We ran PBEsol on cubic CaZrF₆ (space group No. 225) and found that its volume is 19 Å³/atom.
When Cs2TeN2 (space group R-3m) is calculated with PET-MAD-S 1.6+D3(BJ) (machine-learned potential), the E_f is -0.8 eV atom⁻¹.
We ran r²SCAN0 on zircon-type HfSiO₄ (+1% equibiaxial strain in (110)) and found that its calculated E_gap is 8.4 eV. When unstrained HfSiO4 (amorphous) is measured, the band gap is 6.0 eV.
We ran r²SCAN+SOC on PtNi₂Al (space group No. 119) and found that its density of states within about 0.2 eV of the Fermi energy is 0.946 states/eV per atom, its maximum local spin moment is 0.520 μB and its highest atom-resolved orbital moment m_L in absolute value is 0.046 μB.